First-principles data

Calculations on an isolated Br atom on suspended monolayer h-BN with one N monovacancy (the relaxed defect's two sides differ, and one is called the upper) with transition-state theory on RPBE-D3(0) on r²SCAN+rVV10 geometries (remark: not checked against measurements; the atom probably desorbs more easily than it passes; assumes that the spin changes freely; rough, by a factor of ten or more; no tunnelling) yield a log10 of the rate of crossing the barrier through the sheet in s⁻¹ (from where it lands from above, 25 °C) of -104.8 and a log10 of the rate of crossing the barrier through the sheet in s⁻¹ (from where it lands from above, 400 °C) of -40.0. With r²SCAN, we obtain for a Zn atom (bonded to 4 O; 2.42 Å from the defect) at interstitial H (charge +1; as a hydroxyl; nearest metals Zn at 2.4 Å, Zn at 2.5 Å, In at 2.6 Å, In at 2.8 Å and Ga at 3.3 Å) in amorphous InGaZnO4 (cooled at 3 K/ps) (remark: such values missed their lab check; a learned potential made the glass) a ⁶⁷Zn quadrupolar coupling constant C_Q of 22.5 MHz and a η$_Q$ of 0.39.